Computed values

Nb2W4C3N3 (P3m1) by TPSS -> D(E) averaged from about 0.4 eV below to about 0.4 eV above E_F 0.272 states/eV per atom
Ca3Mg2Ag (P4/mmm), neutral Ca vacancy (13-fold site), 24-atom cell by PBEsol -> D(E) averaged from about 0.4 eV below to about 0.4 eV above E_F 0.765 states/eV per atom
AuPdZr4 (P4/mmm), neutral Au-on-Pd antisite defect, 24-atom supercell by r2SCAN+SOC -> D(E) averaged from about 0.4 eV below to about 0.4 eV above E_F 0.623 states/eV per atom
CrHfPt6 (P4/mmm), Y incorporated on the Hf sublattice, 1 out of 4 by LDA -> D(E) averaged from about 0.4 eV below to about 0.4 eV above E_F 0.893 states/eV per atom, spin polarisation near the Fermi level 53.95 %, total spin magnetic moment of the cell 10.61 μ_B, maximum atom-resolved spin moment 2.722 μ_B
D022 Al3Ti, Au incorporated on the Ti sublattice, 1 out of 9 by LDA -> D(E) averaged from about 0.4 eV below to about 0.4 eV above E_F 0.460 states/eV per atom
LaP2Pt2Sr (P63/mmc), neutral P-on-Pt antisite defect, 36-atom supercell by PBEsol -> D(E) averaged from about 0.4 eV below to about 0.4 eV above E_F 0.357 states/eV per atom
A15 V3Pd (Pm-3n), Nb substituting for Pd, 1 in 8 by HISS -> D(E) averaged from about 0.4 eV below to about 0.4 eV above E_F 0.548 states/eV per atom
Al3Co4Ti2 (P-3m1) by vdW-DF-C09 -> D(E) averaged from about 0.4 eV below to about 0.4 eV above E_F 0.864 states/eV per atom, spin polarisation near the Fermi level -0.53 %, maximum atom-resolved spin moment 0.139 μ_B
CoFeNi3 (P3m1), Ru incorporated on the Co sublattice (next to 6 Co, 3 Fe and 3 Ni), doped with 25% ruthenium by r2SCAN (remark: doubtful: the cells may be in different spin or electronic states, so their differences needn't come from the stated change) -> D(E) averaged from about 0.4 eV below to about 0.4 eV above E_F 0.985 states/eV per atom, spin polarisation near the Fermi level -57.56 %, total spin magnetic moment of the cell 23.28 μ_B
AuCuSn2U2 (P-6m2), Ga incorporated on the Sn sublattice (next to 2 Au, 3 Cu and 6 U), doped with 25% gallium by rVV10 -> D(E) averaged from about 0.4 eV below to about 0.4 eV above E_F 1.398 states/eV per atom, spin polarisation near the Fermi level 51.78 %, total spin magnetic moment of the cell 11.69 μ_B, maximum atom-resolved spin moment 2.353 μ_B
Mo (Im-3m), Ti substituting for Mo, 1 in 32 by r2SCAN -> D(E) averaged from about 0.4 eV below to about 0.4 eV above E_F 0.570 states/eV per atom
Al3Pt2 (P-3m1), In incorporated on the Pt sublattice, doped with 3.57% indium by r2SCAN -> D(E) averaged from about 0.4 eV below to about 0.4 eV above E_F 0.151 states/eV per atom
Br2Cl4CsRbRu (I-4m2) by AM05 -> D(E) averaged from about 0.4 eV below to about 0.4 eV above E_F 0.471 states/eV per atom, spin polarisation near the Fermi level -85.52 %, maximum atom-resolved spin moment 1.403 μ_B, mixing energy relative to Rb2RuCl4Br2 and Cs2RuCl4Br2 in the I4/mmm structure 1.911 meV per atom
Co3GaTi2 (P-3m1) by r2SCAN -> D(E) averaged from about 0.4 eV below to about 0.4 eV above E_F 0.357 states/eV per atom, spin polarisation near the Fermi level 76.62 %, maximum atom-resolved spin moment 1.223 μ_B
Sr2Pd3ZnGa4 (P-4m2) by PBEsol -> D(E) averaged from about 0.4 eV below to about 0.4 eV above E_F 0.510 states/eV per atom
As2La4SeSi (P2/m), P incorporated on the Si sublattice, 1 out of 4 by PBEsol (remark: doubtful: the average over energy may be far from the value at the Fermi level itself, and can even change the other way) -> D(E) averaged from about 0.4 eV below to about 0.4 eV above E_F 0.286 states/eV per atom
In5NP3Sb (Cm) by optB88-vdW -> D(E) averaged from about 0.4 eV below to about 0.4 eV above E_F 0.089 states/eV per atom
Ag3Y4Zn (P4/mmm) by r2SCAN+SOC -> D(E) averaged from about 0.4 eV below to about 0.4 eV above E_F 0.717 states/eV per atom
CuInSc (P31m), neutral In-on-Sc antisite defect, 27-atom supercell by r2SCAN -> D(E) averaged from about 0.4 eV below to about 0.4 eV above E_F 0.412 states/eV per atom
Nb4O12Sr3 (Im-3), neutral Nb vacancy, 38-atom supercell by PBEsol -> D(E) averaged from about 0.4 eV below to about 0.4 eV above E_F 0.244 states/eV per atom
RbAg3Se2 (C2/m) by PBEsol -> D(E) averaged from about 0.4 eV below to about 0.4 eV above E_F 0.118 states/eV per atom
beta-Nb2C (P-31m), As substituting for Nb, 1 in 18 by r2SCAN -> D(E) averaged from about 0.4 eV below to about 0.4 eV above E_F 0.428 states/eV per atom
IrCu2Al4 (Cmmm), Ag substituting for Cu, 25% Ag by HSE06 -> D(E) averaged from about 0.4 eV below to about 0.4 eV above E_F 0.191 states/eV per atom
Cr9Ta4 (R-3m) by r2SCAN -> D(E) averaged from about 0.4 eV below to about 0.4 eV above E_F 0.806 states/eV per atom
AlB2-type B2Y by PBEsol -> D(E) averaged from about 0.4 eV below to about 0.4 eV above E_F 0.341 states/eV per atom
CaCu2Mg2 (I4/mmm) by mBEEF -> D(E) averaged from about 0.4 eV below to about 0.4 eV above E_F 0.438 states/eV per atom
WIr2Rh (Amm2), Au substituting for Ir (site 2 of 3), 1 in 16 by r2SCAN+SOC -> D(E) averaged from about 0.4 eV below to about 0.4 eV above E_F 0.617 states/eV per atom
alpha-Sn (Fd-3m) by optB88-vdW -> D(E) averaged from about 0.4 eV below to about 0.4 eV above E_F 0.105 states/eV per atom
Au2Ni7 (P-31m) by r2SCAN -> D(E) averaged from about 0.4 eV below to about 0.4 eV above E_F 1.137 states/eV per atom, spin polarisation near the Fermi level -70.73 %, maximum atom-resolved spin moment 0.824 μ_B
CrMo2W (P4mm), Re incorporated on the W sublattice, 1 out of 8 by SCAN+rVV10 -> D(E) averaged from about 0.4 eV below to about 0.4 eV above E_F 0.604 states/eV per atom
L12 ZrAl3 (Pm-3m), V substituting for Zr, 1 in 8 by LDA -> D(E) averaged from about 0.4 eV below to about 0.4 eV above E_F 0.487 states/eV per atom
SrVNiAs2 (I-4m2), neutral H interstitial, 25-atom cell by AM05 -> D(E) averaged from about 0.4 eV below to about 0.4 eV above E_F 0.550 states/eV per atom, spin polarisation near the Fermi level 36.58 %, total spin magnetic moment of the cell 5.533 μ_B, maximum atom-resolved spin moment 1.310 μ_B